1. Cl2 Pb2 S1 in P-3m1, #164: r2SCAN+rVV10 electric field gradient Vzz at Pb 4.88 ×10²¹ V/m², EFG asymmetry parameter η at the Pb site 0.00, electric field gradient Vzz at S -1.06 ×10²¹ V/m², EFG asymmetry parameter η at the S site 0.00, S quadrupolar coupling magnitude 1.77 MHz, highest-frequency S NQR line 0.887 MHz